HSE06@PBE run on orthorhombic TlI, ultrathin sheet, 1 layer thick finished: CBM depth below vacuum = 2.23 eV; vs measured: TlI (Cmcm): electron affinity 3 eV